{"formula": "am-SiO₂ with 4.1 F per nm² of surface", "case": "etch step (*O)2SiF2 + F(g) → (*O)SiF3 + *O• (F• breaking the Si-O back bond, from the Si side), 1.45 nm² cell, Si site starting with 1.56 and 1.58 Å bonds to F and 1.60 and 1.61 Å bonds to O", "xc": "HSE06-D3(BJ)//r2SCAN+rVV10", "remark": "this method missed its lab check on barriers; one patch of a glass that a learned potential made; one site of one small amorphous model; semilocal DFT tends to lower or remove radicals' barriers; the saddle covers only a later part of the step; the surface is metastable, as it has a lower form", "activation barrier (from the start of the path) [eV]": -0.02, "transition-state energy (relative to the separated reactants) [eV]": -0.08, "overall barrier (largest rise from any state to a later one) [eV]": 0.00}